Computed values

crystal, symmetry, case, method, remark, result, measured
Ru, -, +3% [0001] uniaxial strain, PBEsol, without LO-TO splitting, ω_max(Γ) 222 cm^-1, -
rhombohedral Sr₂PtAl, "R3m, rhombohedral", -, PET-OMat-S (machine-learned potential), -, volume per atom 35.0 Å^3/atom, -
Zr2CN, Pmmn, -, MS0, -, average DOS within approximately ±0.2 eV of the Fermi level 0.203 states/eV per atom, -
cubic Li₃P, "Pm3̄n, cubic", -, HSE06, -, "calculated direct gap Eg,dir 1.760 eV", -
tetragonal Sc₂NbZn, "P4/mmm, tetragonal", (100) in-plane biaxial strain of -2.4%, TASK, -, average DOS within approximately ±0.2 eV of the Fermi level 0.721 states/eV per atom; mean Fermi speed 3.765 10⁵ m/s, -
HfO2, Pca21, -1% uniaxial strain along [010], r²SCAN, -, calculated electronic band gap 4.96 eV, unstrained HfO2 (phase not stated): band gap = 5.8 eV
monoclinic Ni₉Cu₂Ag, "C2/m, monoclinic", -, EAM (force field), -, Hill-averaged shear modulus GH 60.99 GPa; VRH Young's modulus 159.4 GPa; maximum zone-centre vibrational frequency of the computational cell 300.2 cm^-1; alloy formation enthalpy from the R3̄m parent compounds Ni₃Cu and Ni₃Ag 11.06 meV/atom; Poisson's ratio (Voigt–Reuss–Hill average) 0.307; longitudinal acoustic velocity (polycrystalline average) 4.912 km s⁻¹, -
trigonal Li₂AlO₂F, "P3̄m1, trigonal", -, PBEsol, -, ΔEf -2.88 eV/atom, -
rhombohedral CsKBrI, "R3m, rhombohedral", +1% [0001] uniaxial strain, MS2, -, strain energy 0.144 meV/atom; uniaxial stress (tension positive) 0.106 GPa, -
TaTi2W3, P4/mmm, -, PET-OMat-S (machine-learned potential), -, ΔEf 0.04 eV/atom, -
orthorhombic Nb₈In, "Fmmm, orthorhombic", -, SevenNet-l3i5 (machine-learned potential), -, volume per atom 18.7 Å^3/atom, -
1T-NbS₂, -, -, rVV10, -, average DOS within approximately ±0.4 eV of the Fermi level 0.559 states/eV per atom; maximum zone-centre vibrational frequency of the computational cell 376.7 cm^-1, -